According to PBEsol, Bi2In3Cu2 (C2/m) (on the lattice of Cu2In3Sn2) has a mean density of states in a window of roughly ±0.2 eV centred on E_F of 0.351 states/eV per atom.
At the r2SCAN+D3(BJ) level, C4H8N10O8 (P-1) (+1.5% biaxial strain in the (001) plane) shows an E_strain of 0.442 meV/atom and a half-trace of the in-plane stress tensor (compression negative) of 0.544 GPa.
At the MACE-MPA-0 (machine-learned potential) level, Nb3HfO8 (R-3m) shows a bulk modulus B_0 of 280 GPa.
At the LDA level, infinite-layer CuSrO2 (at 2 GPa) shows a mean density of states in a window of roughly ±0.2 eV centred on E_F of 0.180 states/eV per atom and an average band velocity magnitude at E_F of 6.697 10⁵ m/s.